Computed values

| Compound | Space group | System | Method | Average volume per atom [Å3/atom] |
|---|---|---|---|---|
| La2Zr2O5Se2 | I4/mmm, no. 139 | at 6 gigapascals | PET-MAD-S 1.6 (machine-learned potential) | 17.9 |